Within DFT (r2SCAN), Sc4Rh3Au (P4/mmm) is found to have a width of the hyperbolic frequency range of 0.00 eV and an absorptive part ε2 of the interband dielectric function averaged from 800 to 2500 nm of 34.
Within DFT (r2SCAN), SrY2Zn6 (P6/mmm, #191) is found to have a width of the hyperbolic frequency range of 0.00 eV and an absorptive part ε2 of the interband dielectric function averaged from 800 to 2500 nm of 31.